Simulation summary

crystal	system	functional	remark	result
underdense amorphous InGaZnO4 of density 4.75 g/cm³	Zn atom (neighbours O at 1.81, 1.91 and 1.94 Å; nearest metal Zn at 2.97 Å; 2.58 Å from the defect) at interstitial H (charge +1; as a hydroxyl; nearest metals Ga at 2.5 Å, Ga at 2.5 Å, Zn at 2.6 Å, In at 2.9 Å and In at 3.2 Å)	HSE06 on r2SCAN geometries	such values missed their lab check; a learned potential made the glass; the structure isn't a minimum in HSE06	⁶⁷Zn quadrupolar coupling constant C_Q 49.0 MHz; quadrupole asymmetry parameter η 0.82
a-In–Ga–Zn–O with cation ratio In:Ga:Zn = 2:1:1	Zn atom (bonded to 5 O; 3.45 Å from the defect) at interstitial H (charge -1; as H on metal; nearest metals Zn at 1.6 Å, Ga at 1.8 Å, In at 3.0 Å, In at 3.2 Å and Zn at 3.3 Å)	HSE06 on r2SCAN geometries	such values missed their lab check; a learned potential made the glass; usually not the lowest form at this charge	⁶⁷Zn quadrupolar coupling constant C_Q -24.5 MHz
amorphous Ga-Zn oxide (Ga:Zn = 1:5)	Zn atom (bonded to 4 O; 3.59 Å from the defect) at an O vacancy (charge +2; the missing O was bonded to 1 Ga and 3 Zn; nearest metals Zn at 2.1 Å, Zn at 2.2 Å, Zn at 2.3 Å, Ga at 2.4 Å and Zn at 3.5 Å)	HSE06 on r2SCAN geometries	such values missed their lab check; a learned potential made the glass; includes a lasting rearrangement of the glass; the sign means little, as η is near 1	⁶⁷Zn quadrupolar coupling constant C_Q -24.4 MHz
a-In–Ga–Zn–O with cation ratio In:Ga:Zn = 1:2:1	Zn atom (bonded to 4 O; 3.82 Å from the defect) at an O vacancy (charge 0; the missing O was bonded to 1 In, 2 Ga and 1 Zn; nearest metals In at 1.4 Å, Ga at 1.8 Å, Zn at 2.5 Å, Ga at 2.5 Å and Ga at 3.5 Å)	LAK on r2SCAN geometries	such values missed their lab check; a learned potential made the glass	⁶⁷Zn quadrupolar coupling constant C_Q -22.3 MHz
amorphous InZnO_x (In/Zn = 1/3)	Zn atom (bonded to 4 O; 3.30 Å from the defect) at interstitial H (charge -1; as a hydroxyl; nearest metals Zn at 2.2 Å, Zn at 2.3 Å, Zn at 2.4 Å, Zn at 2.6 Å and In at 2.8 Å)	HSE06 on r2SCAN geometries	such values missed their lab check; a learned potential made the glass; it may ionize in a larger cell; metals trap two of the electrons, and in HSE06 such forms are almost never as stable as charge +1	⁶⁷Zn quadrupolar coupling constant C_Q -25.7 MHz
a-In–Ga–Zn–O with cation ratio In:Ga:Zn = 1:1:2	Zn atom (bonded to 4 O; to 5 O without the defect; 2.54 Å from the defect) at interstitial H (charge -1; as a hydroxyl; nearest metals Zn at 2.5 Å, Zn at 2.5 Å, Zn at 2.6 Å, Ga at 2.7 Å and In at 2.8 Å)	DFT-r2SCAN	such values missed their lab check; a learned potential made the glass; metals trap two of the electrons, and in HSE06 such forms are almost never as stable as charge +1; includes a lasting rearrangement of the glass; the sign means little, as η is near 1	⁶⁷Zn quadrupolar coupling constant C_Q -18.4 MHz; quadrupole asymmetry parameter η 0.91
a-In–Ga–Zn–O with cation ratio In:Ga:Zn = 1:3:2	Zn atom (bonded to 5 O; 3.87 Å from the defect) at an O vacancy (charge +2; the missing O was bonded to 1 In, 1 Ga and 1 Zn; nearest metals Zn at 1.7 Å, Ga at 2.0 Å, In at 2.3 Å, Ga at 2.6 Å and Ga at 2.8 Å)	DFT-r2SCAN	such values missed their lab check; a learned potential made the glass	⁶⁷Zn quadrupolar coupling constant C_Q -20.8 MHz; quadrupole asymmetry parameter η 0.84
amorphous InZnO_x (In/Zn = 1/5)	Zn atom (bonded to 4 O; 3.89 Å from the defect) at an O vacancy (charge +2; the missing O was bonded to 4 Zn; nearest metals Zn at 2.0 Å, Zn at 2.4 Å, Zn at 2.4 Å, Zn at 2.5 Å and Zn at 3.2 Å)	HSE06 on r2SCAN geometries	such values missed their lab check; a learned potential made the glass; includes a lasting rearrangement of the glass	⁶⁷Zn quadrupolar coupling constant C_Q -21.4 MHz
a-In–Ga–Zn–O with cation ratio In:Ga:Zn = 1:1:4	Zn atom (bonded to 4 O; 3.68 Å from the defect) at interstitial H (charge -1; as H on metal; nearest metals Zn at 1.7 Å, In at 1.8 Å, Zn at 2.6 Å, Ga at 3.2 Å and Zn at 3.2 Å)	LAK on r2SCAN geometries	such values missed their lab check; a learned potential made the glass; usually not the lowest form at this charge	⁶⁷Zn quadrupolar coupling constant C_Q 12.6 MHz
a-In–Ga–Zn–O with cation ratio In:Ga:Zn = 3:1:2	Zn atom (bonded to 5 O; 2.51 Å from the defect) at interstitial H (charge -1; as a hydroxyl; nearest metals Zn at 2.4 Å, Zn at 2.4 Å, Zn at 2.5 Å, In at 2.8 Å and In at 2.9 Å)	HSE06 on r2SCAN geometries	such values missed their lab check; a learned potential made the glass; metals trap two of the electrons, and in HSE06 such forms are almost never as stable as charge +1	⁶⁷Zn quadrupolar coupling constant C_Q 17.3 MHz